First-principles data

PBE+D3(BJ) run on niobium disulfide (P-3m1, No. 164) finished: lowest zone-center optical phonon frequency (negative if imaginary) = 233.8 1/cm
MACE-MPA-0 (machine-learned potential) run on AgInFe4O8 (F-43m, No. 216) (remark: not the ground state) finished: lowest zone-center optical phonon frequency (negative if imaginary) = 83.49 1/cm
DFT (LDA) run on ordered AlP0.25As0.75 (P3m1, No. 156) finished: lowest zone-center optical phonon frequency (negative if imaginary) = 59.99 1/cm
DFT-PBEsol run on titanium monosilicide (Cmmm, No. 65), +3.38% [010]/[001] shear strain finished: lowest zone-center optical phonon frequency (negative if imaginary) = 144.5 1/cm
DFT (LDA) run on cesium antimonide (Fm-3m, No. 225), under 2 GPa pressure finished: lowest zone-center optical phonon frequency (negative if imaginary) = 61.38 1/cm, extraordinary minus ordinary refractive index = 0.000
DFT (LDA) run on NiSn (Pnma, No. 62) finished: lowest zone-center optical phonon frequency (negative if imaginary) = 79.46 1/cm
DFT-PBE run on cesium cadmium fluoride (Pm-3m, No. 221), lattice fixed to that of CsPbF3 (remark: doubtful) finished: lowest zone-center optical phonon frequency (negative if imaginary) = -36.99 1/cm
DFT-PBEsol run on ordered InTe0.5Se0.5, isolated sheet finished: lowest zone-center optical phonon frequency (negative if imaginary) = 33.74 1/cm